Computed values

1. Cs2VF4 in I4/mmm, no. 139: r2SCAN+U mass density 4.85 g/cm3, energy above the lowest-energy combination of other phases -27 meV per atom
2. ZrPd2 in P3_112, no. 151, no spin: DFT (PBE) mass density 9.74 g/cm3, atomisation energy per atom 5.27 eV/atom, density of states at the Fermi energy 0.55 per eV per atom
3. IrZnGe in P4/nmm, no. 129, no spin: r2SCAN meta-GGA mass density 11.51 g/cm3, atomisation energy per atom 4.41 eV/atom, density of states at the Fermi energy 0.30 per eV per atom
4. CaCo2O4 in Pm: r2SCAN+rVV10 mass density 4.97 g/cm3, energy above the lowest-energy combination of other phases 88 meV per atom, atomisation energy per atom 5.27 eV/atom
5. CsMgBr3 in P63/mmc: r2SCAN+rVV10 mass density 4.14 g/cm3, energy above the lowest-energy combination of other phases -39 meV per atom, atomisation energy per atom 3.32 eV/atom
6. Pt5B4 in Cmcm: DFT (PBE) mass density 13.26 g/cm3, energy above the lowest-energy combination of other phases 84 meV per atom, atomisation energy per atom 5.98 eV/atom, density of states at the Fermi energy 0.20 per eV per atom
7. IrSiP in Pmn2_1, no. 31: r2SCAN meta-GGA mass density 9.17 g/cm3, atomisation energy per atom 5.69 eV/atom
8. CoGeF6 in R-3: r2SCAN meta-GGA mass density 4.31 g/cm3, energy above the lowest-energy combination of other phases -96 meV per atom, atomisation energy per atom 4.25 eV/atom
9. LuCo2InO6 in Pmc2_1, no. 26: r2SCAN meta-GGA mass density 8.46 g/cm3, energy above the lowest-energy combination of other phases 43 meV per atom, atomisation energy per atom 5.37 eV/atom
10. RbAgPd2F6 in R32: r2SCAN meta-GGA mass density 5.76 g/cm3, energy above the lowest-energy combination of other phases 26 meV per atom, atomisation energy per atom 3.42 eV/atom
11. RbErS2 in R-3m, no. 166: r2SCAN+rVV10 mass density 4.99 g/cm3, energy above the lowest-energy combination of other phases -111 meV per atom
12. Ni4MnO5 in I4/m: r2SCAN+rVV10 mass density 6.65 g/cm3, energy above the lowest-energy combination of other phases 32 meV per atom, atomisation energy per atom 5.09 eV/atom
13. CrNiB in Cmcm, no. 63, no spin: r2SCAN meta-GGA mass density 7.48 g/cm3, atomisation energy per atom 4.98 eV/atom, density of states at the Fermi energy 0.77 per eV per atom
14. CuSO4 in P2_1/m, no. 11: r2SCAN meta-GGA mass density 3.93 g/cm3, energy above the lowest-energy combination of other phases 9 meV per atom, atomisation energy per atom 4.25 eV/atom [experiment: CuSO4 (Pnma): cohesive energy 2385.2 kJ/mol (standard enthalpy of atomisation at 298 K); CuSO4 (chalcocyanite, Pnma): density 3.89 g/cm³ (calculated from the cell, X-ray cell)]
15. Fe8Sb in R-3, no. 148: r2SCAN meta-GGA mass density 8.31 g/cm3, energy above the lowest-energy combination of other phases 19 meV per atom, atomisation energy per atom 4.41 eV/atom, density of states at the Fermi energy 0.50 per eV per atom
16. TiNbMo in I4mm, no. 107: r2SCAN meta-GGA mass density 7.84 g/cm3, energy above the lowest-energy combination of other phases 21 meV per atom, atomisation energy per atom 5.64 eV/atom, density of states at the Fermi energy 1.35 per eV per atom
17. CsBaFe2O3N in P-1: r2SCAN meta-GGA mass density 5.32 g/cm3, atomisation energy per atom 4.75 eV/atom
18. SrIF in P4/nmm, no. 129: DFT (PBE) mass density 4.26 g/cm3, energy above the lowest-energy combination of other phases -23 meV per atom, atomisation energy per atom 4.22 eV/atom
19. La2CuRuO6 in P21/c: r2SCAN meta-GGA mass density 7.20 g/cm3, energy above the lowest-energy combination of other phases 18 meV per atom, atomisation energy per atom 5.91 eV/atom, density of states at the Fermi energy 0.11 per eV per atom
20. V2O(PO4) in I4_1/amd, no. 141: r2SCAN meta-GGA mass density 3.94 g/cm3, energy above the lowest-energy combination of other phases -12 meV per atom, atomisation energy per atom 5.91 eV/atom, density of states at the Fermi energy 0.13 per eV per atom
21. Ce3Th2O10 in C2/m, no. 12: r2SCAN+U mass density 8.31 g/cm3, energy above the lowest-energy combination of other phases 7 meV per atom
22. FeCrO4(OH) in C2/c, no. 15: r2SCAN+U mass density 3.16 g/cm3, energy above the lowest-energy combination of other phases 8 meV per atom
23. La2PoI2 in P-3m1: r2SCAN+rVV10 mass density 6.18 g/cm3, energy above the lowest-energy combination of other phases 25 meV per atom, atomisation energy per atom 4.32 eV/atom, density of states at the Fermi energy 0.57 per eV per atom
24. NaLuSi2O4(OH)4 in I-4, no. 82: r2SCAN+rVV10 mass density 4.47 g/cm3, energy above the lowest-energy combination of other phases 39 meV per atom, atomisation energy per atom 5.33 eV/atom
25. 2Ha-TaSe2: optB86b-vdW mass density 8.60 g/cm3, density of states at the Fermi energy 0.86 per eV per atom [experiment: density 8.66 g/cm³ (2H)]
26. CuScS2 in R-3m, no. 166: r2SCAN+rVV10 mass density 4.27 g/cm3, energy above the lowest-energy combination of other phases 138 meV per atom, atomisation energy per atom 4.99 eV/atom
27. Cs2TeOF4 in Cmcm, no. 63: r2SCAN meta-GGA mass density 4.60 g/cm3, energy above the lowest-energy combination of other phases -58 meV per atom, atomisation energy per atom 3.71 eV/atom
28. KReCl6 in C2/c, no. 15: r2SCAN meta-GGA mass density 3.49 g/cm3, energy above the lowest-energy combination of other phases 0 meV per atom, atomisation energy per atom 3.23 eV/atom, density of states at the Fermi energy 0.47 per eV per atom
29. Li7Ni in Fm-3m, no. 225: r2SCAN meta-GGA mass density 1.37 g/cm3, energy above the lowest-energy combination of other phases 124 meV per atom, atomisation energy per atom 1.84 eV/atom, density of states at the Fermi energy 0.38 per eV per atom
30. Cr2O3(AsO4) in P21: r2SCAN+U mass density 3.30 g/cm3, energy above the lowest-energy combination of other phases 31 meV per atom
31. Fe2F5·2H2O in Imma: r2SCAN+U mass density 2.99 g/cm3, energy above the lowest-energy combination of other phases 1 meV per atom [experiment: density 2.94 g/cm³ (single crystal, measured density)]
32. Cu3Au-type La3In, no spin: r2SCAN meta-GGA mass density 6.76 g/cm3, atomisation energy per atom 3.93 eV/atom, density of states at the Fermi energy 1.62 per eV per atom